Simulation summary

optB88-vdW gives SnGeC2 (space group Cm) (-0.5% biaxial strain in the (001) plane) a hole effective mass mh* harmonically averaged over directions of 0.377 mₑ.
PBE predicts that rhombohedral ZnSiN2 (space group R-3m, rhombohedral) has a hole effective mass mh* harmonically averaged over directions of 0.677 mₑ.
PBE gives trigonal Al2PAs (space group P3m1, trigonal) (+2% [0001] uniaxial strain) a hole effective mass mh* harmonically averaged over directions of 0.357 mₑ.
LDA predicts that rhombohedral lithium bismuth oxide (LiBiO3) (space group R-3, rhombohedral) (using the LiNbO3 cell parameters) (remark: doubtful) has a hole effective mass mh* harmonically averaged over directions of 2.676 mₑ.